Crystal	System	Theory	Remark	Result
amorphous In-Ga-Zn oxide (In:Ga:Zn = 2:1:3)	Zn atom (bonded to 4 O; 3.48 Å from the defect) at an O vacancy (charge +2; the missing O was bonded to 2 In and 2 Zn; nearest metals In at 2.4 Å, In at 2.4 Å, Zn at 2.6 Å, Zn at 3.4 Å and Zn at 3.5 Å)	HSE06 on r2SCAN geometries	such values missed their lab check; a learned potential made the glass	⁶⁷Zn C_Q 27.7 MHz
a-Ga-Zn-O (cation ratio Ga:Zn = 2:1)	Zn atom (bonded to 4 O; 2.47 Å from the defect) at an O vacancy holding one H (charge -1; as H on metal; the missing O was bonded to 3 Ga; nearest metals Ga at 1.7 Å, Ga at 1.8 Å, Ga at 2.2 Å, Zn at 2.9 Å and Ga at 3.1 Å)	HSE06 on r2SCAN geometries	such values missed their lab check; a learned potential made the glass; metals trap two of the electrons	⁶⁷Zn C_Q 28.6 MHz
a-Ga-Zn-O (cation ratio Ga:Zn = 1:5)	Zn atom (bonded to 4 O; 3.60 Å from the defect) at interstitial H (charge +1; as a hydroxyl; nearest metals Zn at 2.4 Å, Zn at 2.6 Å, Zn at 3.1 Å, Ga at 3.1 Å and Zn at 3.1 Å)	DFT-r2SCAN	such values missed their lab check; a learned potential made the glass	⁶⁷Zn C_Q 15.8 MHz; EFG tensor asymmetry 0.82
In-Ga-Zn oxide (amorphous, 1:3:6 metal atomic ratio)	Zn atom (bonded to 4 O; 3.14 Å from the defect) at interstitial H (charge -1; as a hydroxyl; nearest metals Zn at 2.4 Å, Ga at 2.4 Å, Ga at 2.6 Å, Ga at 2.8 Å and Zn at 3.1 Å)	DFT-r2SCAN	such values missed their lab check; a learned potential made the glass; metals trap two of the electrons, and in HSE06 such forms are almost never as stable as charge +1	⁶⁷Zn C_Q -14.0 MHz; EFG tensor asymmetry 0.76
a-In-Zn-O (cation ratio In:Zn = 1:5)	Zn atom (bonded to 3 O; to 4 O without the defect; 2.43 Å from the defect) at interstitial H (charge -1; as a hydroxyl; nearest metals Zn at 2.4 Å, Zn at 2.4 Å, Zn at 2.4 Å, Zn at 2.6 Å and Zn at 2.7 Å)	HSE06 on r2SCAN geometries	such values missed their lab check; a learned potential made the glass; metals trap two of the electrons, and in HSE06 such forms are almost never as stable as charge +1; includes a lasting rearrangement of the glass	⁶⁷Zn C_Q 24.6 MHz
a-Ga-Zn-O (cation ratio Ga:Zn = 1:2)	Zn atom (bonded to 4 O; 3.15 Å from the defect) at an O vacancy (charge +2; the missing O was bonded to 1 Ga and 2 Zn; nearest metals Zn at 2.3 Å, Zn at 2.6 Å, Ga at 2.9 Å, Zn at 3.1 Å and Zn at 3.1 Å)	HSE06 on r2SCAN geometries	such values missed their lab check; a learned potential made the glass	⁶⁷Zn C_Q 22.7 MHz
amorphous In-Zn oxide (In:Zn = 1:2)	Zn atom (bonded to 4 O; 3.90 Å from the defect) at an O vacancy (charge 0; the missing O was bonded to 1 In and 2 Zn; nearest metals Zn at 1.6 Å, Zn at 1.6 Å, In at 1.9 Å, Zn at 3.3 Å and Zn at 3.4 Å)	LAK on r2SCAN geometries	such values missed their lab check; a learned potential made the glass	⁶⁷Zn C_Q -6.8 MHz
amorphous In-Ga-Zn oxide (In:Ga:Zn = 5:1:6)	Zn atom (bonded to 4 O; to 5 O without the defect; 3.08 Å from the defect) at an O vacancy holding two H (charge +2; as one H on metal and a hydroxyl; the missing O was bonded to 4 Zn; nearest metals Zn at 1.9 Å, Zn at 1.9 Å, Zn at 2.0 Å, Zn at 2.0 Å and Ga at 3.6 Å)	DFT-r2SCAN	such values missed their lab check; a learned potential made the glass	⁶⁷Zn C_Q 32.7 MHz; EFG tensor asymmetry 0.63
amorphous Ga-Zn oxide (Ga:Zn = 1:1)	Zn atom (bonded to 4 O; 3.06 Å from the defect) at interstitial H (charge +1; as a hydroxyl; nearest metals Ga at 2.4 Å, Zn at 2.5 Å, Ga at 2.6 Å, Zn at 3.1 Å and Zn at 3.1 Å)	DFT-r2SCAN	such values missed their lab check; a learned potential made the glass; includes a lasting rearrangement of the glass; the sign means little, as η is near 1	⁶⁷Zn C_Q -23.3 MHz; EFG tensor asymmetry 0.90
In-Ga-Zn oxide (amorphous, 2:1:2 metal atomic ratio)	Zn atom (bonded to 4 O; 3.71 Å from the defect) at an O vacancy holding one H (charge +1; as H on metal; the missing O was bonded to 3 In and 1 Zn; nearest metals In at 1.8 Å, Zn at 2.0 Å, In at 2.2 Å, Ga at 3.5 Å and Zn at 3.7 Å)	LAK on r2SCAN geometries	such values missed their lab check; a learned potential made the glass; includes a lasting rearrangement of the glass	⁶⁷Zn C_Q 25.3 MHz
a-In-Zn-O (cation ratio In:Zn = 2:1)	Zn atom (with a share of the trapped electrons; neighbours O at 1.98, 1.98 and 2.18 Å; nearest metal In at 2.58 Å; 1.77 Å from the defect) at an O vacancy (charge 0; the missing O was bonded to 3 In and 1 Zn; nearest metals Zn at 1.8 Å, In at 1.8 Å, In at 2.5 Å, In at 2.7 Å and Zn at 3.8 Å)	LAK on r2SCAN geometries	such values missed their lab check; a learned potential made the glass; the sign means little, as η is near 1	⁶⁷Zn C_Q -18.6 MHz; EFG tensor asymmetry 0.97
a-In-Zn-O (cation ratio In:Zn = 1:3)	Zn atom (bonded to 5 O; 3.01 Å from the defect) at an O vacancy (charge +2; the missing O was bonded to 4 Zn; nearest metals Zn at 1.8 Å, Zn at 1.9 Å, Zn at 2.0 Å, Zn at 2.1 Å and Zn at 3.0 Å)	HSE06 on r2SCAN geometries	such values missed their lab check; a learned potential made the glass	⁶⁷Zn C_Q 18.7 MHz